First-principles data

Crystal & Space group & Functional & Result \\
\hline
Gd4Pt5 & P-62m & DFT (PBE) & largest atom-resolved magnetic moment 6.95 μ_B; saturation magnetization 0.00 T; absolute spin polarisation at the Fermi level 0.0 %; lowest energy among non-FM spin configurations, referenced to FM 0.0 meV per magnetic atom \\
NaCoFeF6 & P312 & r²SCAN+U & ΔH_f -2.64 eV/atom \\
Zn3Fe3O8 & C2/m & r²SCAN+U & calculated density 5.45 g/cc; energy relative to the most stable decomposition products 37 meV/atom; density of states at the Fermi level 0.15 per eV per atom \\
Ni2MnIn3Cl9 & Cmmm & r²SCAN+U+rVV10 & largest atom-resolved magnetic moment 4.36 μ_B; saturation magnetization 0.00 T; lowest energy among non-FM spin configurations, referenced to FM -115.5 meV per magnetic atom \\